We ran transition-state theory on rev-vdW-DF2//r2SCAN+rVV10 on the reaction GeH4 → GeH3* + H* (with the H going to the surface's O, opening one of the surface's Si-O bonds) on amorphous SiO2 with 4.1 OH per nm² (1.45 nm² cell, gas at 10 Pa) (remark: this method missed its lab check on sticking probabilities; one patch of a glass that a learned potential made; the product can fall back, so it assumes a further step that takes 1 s; the reference surface relaxed to a lower form; the slab has a lower form; with estimated vibrations) and found that its log10 of the net rate per site in s⁻¹ at 150 °C, ignoring competing reactions is -23.3, its log10 of the net rate per site in s⁻¹ at 250 °C, ignoring competing reactions is -18.8, its log10 of the net rate per site in s⁻¹ at 350 °C, ignoring competing reactions is -17.3 and its log10 of the net rate per site in s⁻¹ at 450 °C, ignoring competing reactions is -16.7.